Calculated properties

B2PSb (#160), +1% uniaxial strain along [0001] by r2SCAN meta-GGA => lattice constant a 3.472 Å, c-axis lattice parameter 34.44 Å, mass per unit volume 4.832 g/cm^3, average nearest-neighbor distance 2.059 Å, shortest Sb–neighbor distance in the first coordination shell 2.180 Å, longest center-to-vertex distance in the Sb coordination polyhedron 2.321 Å
ScTiCo4 (F-43m), on the lattice of ScHfCo4 by DFT (PBEsol) (remark: doubtful: two programs disagree under PBEsol) => Drude ħω_p (rms average over x, y and z) 2.779 eV, product of resistivity and electron mean free path, averaged over directions 13.42 10⁻¹⁶ Ω m²
Pb2SeTe (#166), +3% biaxial strain in the (0001) plane by DFT (PBEsol) => mean atomic volume 32 Å^3/atom
Mg3CdO4 (#47), +1.5% uniaxial strain along [100], other dimensions held by DFT (PBEsol) => theoretical minimum direct band gap 2.616 eV
Mg2CdZnSe4 (#25) by evGW0@r2SCAN => theoretical E_gap 3.2 eV
Ta2C (#166), on the lattice of Zr2C by DFT-LDA => density of states N(E) averaged over approximately E_F ± 0.2 eV 0.614 states/eV per atom, average Fermi velocity 2.803 10⁵ m/s
Li2HgSnTeSe3 (#8) by PET-OMat-S (machine-learned potential) => formation energy per atom -0.6 eV atom⁻¹
Ru6Zn2SiGe3 (#107) by DFT (PBEsol) (remark: doubtful: the cell and its end members may not have kept one structure) => energy relative to the composition-weighted average of Ru3ZnSi2 and Ru3ZnGe2 in their P4/mmm forms 7.367 meV/atom
In4AlP3Sb2 (Imm2), at 4 GPa by HSE06 hybrid DFT (remark: without LO-TO splitting) => highest optical phonon frequency at Γ 397 cm^-1
ScRhSe (#216) by DFT-LDA => formation energy per atom -1.1 eV atom⁻¹
MoPt2-type WPt2, -2.25% uniaxial strain along [100] by r2SCAN meta-GGA => wavenumber of the lowest-lying optical phonon at the Brillouin zone centre (negative if imaginary) 109.4 cm^-1
Sc2GeSe4 (#166) by PET-OMat-S+D3(BJ) (machine-learned potential) => formation energy per atom -0.6 eV atom⁻¹
Sc5C3N (#186), +4.5% shear strain between [0001] and [1-100] by DFT (PBEsol) (remark: doubtful: differences from other cells or methods may come from unequal k-meshes, smearings or other settings; without LO-TO splitting) => highest optical phonon frequency at Γ 637 cm^-1
AlAsO4 (Cmcm) by DFT (PBEsol) => low-frequency dielectric constant 9
W2CuAl (#47) by r2SCAN meta-GGA => mass per unit volume 13.07 g/cm^3, average nearest-neighbor distance 2.609 Å, lattice constant a 2.659 Å, unit cell dimension b 4.178 Å, c-axis lattice parameter 5.241 Å, average of the 12 shortest interatomic distances from the W site 2.748 Å
InAlSe2Te (Cm), -1.6% biaxial strain in the (001) plane by TM => density of states N(E) averaged over approximately E_F ± 0.2 eV 0.096 states/eV per atom
Cu2TlGaSe4 (#121) by N12 (remark: without LO-TO splitting) => highest optical phonon frequency at Γ 248 cm^-1
Nb2Mn3Sn (#166) by DFT (PBEsol) => bulk elastic modulus 208 GPa
CuAuTe2 (#156) by r2SCAN meta-GGA => basal-plane ρλ 12.17 10⁻¹⁶ Ω m², c-axis resistivity–mean free path product 16.69 10⁻¹⁶ Ω m²
GaBrCl2 (#1), on the lattice of InBrCl2 by r2SCAN+D3(BJ) (remark: without LO-TO splitting) => highest optical phonon frequency at Γ 292 cm^-1
Al2PAsO8 (Cmmm) by r2SCAN meta-GGA (remark: without LO-TO splitting) => highest optical phonon frequency at Γ 894 cm^-1
ScSn (Cmcm) by DFT-LDA (remark: without LO-TO splitting) => highest optical phonon frequency at Γ 236 cm^-1
NaIH6 (#166) by vdW-DF-C09 => direction-averaged hole mass m_h (harmonic mean) 0.559 m₀
TiNbC2 (#25), on the lattice of WNbC2 by MS-PBEl => density of states N(E) averaged over approximately E_F ± 0.2 eV 0.781 states/eV per atom, average Fermi velocity 2.795 10⁵ m/s
Ga2Al2Te3S3 (#8) by MACE-MPA-0+D3(BJ) (machine-learned potential) => mean atomic volume 24 Å^3/atom
YScCSe (#164) by vdW-DF => mean atomic volume 19 Å^3/atom
SrPdCuGe2 (#119) by SG4 => density of states N(E) averaged over approximately E_F ± 0.2 eV 0.477 states/eV per atom
MoAu3Zn2 (#123) by r2SCAN meta-GGA => formation energy per atom 0.0 eV atom⁻¹
ZrVC (#65) by HISS => theoretical E_gap 0.0 eV
Ir3PtRh4 (R-3m) by MACE-MPA-0 (machine-learned potential) => bulk elastic modulus 337 GPa
BaCa3Si8 (#155) by r2SCAN+rVV10+SOC => mean atomic volume 22 Å^3/atom
InBiCl6 (#149) by BEEF-vdW (remark: without LO-TO splitting) => highest optical phonon frequency at Γ 242 cm^-1